Calculated properties

| Formula | Symmetry | System | Functional | Remark | Result |
|---|---|---|---|---|---|
| Mg2ZrGeO6 | R3 | - | LDA | doubtful | hole effective mass (harmonic mean over directions) 3.175 m0 |
| hexagonal BN | - | -0.8% uniaxial strain along [1-100] | LDA | doubtful | hole effective mass (harmonic mean over directions) 1.059 m0 |
| In<sub>2</sub>YAlN<sub>4</sub> | No. 8 | - | LDA | - | hole effective mass (harmonic mean over directions) 1.908 m0 |
| ordered MoS<sub>0.25</sub>Se<sub>1.75</sub> | No. 8 | at 4 GPa | GFN1-xTB (tight binding) | - | hole effective mass (harmonic mean over directions) 0.941 m0 |
| ordered GaTe<sub>0.75</sub>Se<sub>0.25</sub> | No. 156 | +2.25% biaxial strain in the (0001) plane, other dimensions held | PBE+D3(BJ) | doubtful: the gap is so narrow that the bands may be inverted | hole effective mass (harmonic mean over directions) 0.222 m0 |
| WMoS2Se2 | - | sheet | r²SCAN | - | hole effective mass (harmonic mean over directions) 0.486 m0 |
| Li<sub>2</sub>ZrWO<sub>6</sub> | No. 146 | - | GGA-PBEsol | - | hole effective mass (harmonic mean over directions) 2.314 m0 |
| SnSiO4 | C2 | -0.75% uniaxial strain along [010] | GGA-PBEsol | doubtful | hole effective mass (harmonic mean over directions) 6.364 m0 |
| YScAlN<sub>3</sub> | No. 38 | - | r²SCAN | doubtful | hole effective mass (harmonic mean over directions) 0.444 m0 |
| CdF<sub>2</sub> | No. 136 | - | GGA-PBE | doubtful | hole effective mass (harmonic mean over directions) 2.673 m0 |
| HgZn3S2Se2 | Amm2 | +1% biaxial strain in the (010) plane | WC | - | hole effective mass (harmonic mean over directions) 0.207 m0; strain energy E<sub>s</sub> 1.560 meV atom⁻¹; mean in-plane stress (negative in compression) 1.045 GPa |
| CsCl-type CsAu | Pm-3m | at 1 GPa | GGA-PBE | - | hole effective mass (harmonic mean over directions) 0.177 m0 |
| CdZn3O4 | Cm | at 8 GPa | GGA-PBE | - | hole effective mass (harmonic mean over directions) 0.258 m0 |
| YSc<sub>2</sub>In<sub>2</sub>N<sub>5</sub> | No. 63 | - | GGA-PBE | doubtful | hole effective mass (harmonic mean over directions) 0.601 m0 |
| GeHf<sub>2</sub>O<sub>6</sub> | No. 21 | - | vdW-DF-C09 | doubtful | hole effective mass (harmonic mean over directions) 2.829 m0 |
| ordered W<sub>0.75</sub>Mo<sub>0.25</sub>O<sub>3</sub> | No. 75 | -3.6% biaxial strain in the (100) plane, other dimensions held | AM05 | doubtful | hole effective mass (harmonic mean over directions) 1.762 m0 |
| SnPtS<sub>4</sub> | No. 164 | +2% biaxial strain in the (0001) plane | PBE+D3(BJ) | - | hole effective mass (harmonic mean over directions) 1.015 m0; strain energy E<sub>s</sub> 8.520 meV atom⁻¹; mean in-plane stress (negative in compression) 3.376 GPa |
| LuTaO<sub>4</sub> | No. 31 | - | GGA-PBE | doubtful | hole effective mass (harmonic mean over directions) 4.469 m0 |
| strontianite (SrCO3) | Pnma | - | rSCAN | doubtful | hole effective mass (harmonic mean over directions) 1.975 m0 |
| Hf<sub>8</sub>O<sub>13</sub> | No. 148 | - | vdW-DF2 | doubtful | hole effective mass (harmonic mean over directions) 0.735 m0 |
| Na2MoO4 | Cmcm | - | GGA-PBE | doubtful | hole effective mass (harmonic mean over directions) 4.026 m0 |
| Na<sub>2</sub>Ba<sub>2</sub>H<sub>3</sub>F<sub>3</sub> | No. 115 | at 12 GPa | PBEsol+D3(BJ) | - | hole effective mass (harmonic mean over directions) 1.267 m0 |
| cubic ZrO<sub>2</sub> | - | - | BLYP | - | hole effective mass (harmonic mean over directions) 0.714 m0 |
| Al<sub>3</sub>As<sub>2</sub>Sb | No. 156 | -1% biaxial strain in the (0001) plane | r²SCAN | - | hole effective mass (harmonic mean over directions) 0.298 m0; strain energy E<sub>s</sub> 2.449 meV atom⁻¹; mean in-plane stress (negative in compression) -1.587 GPa |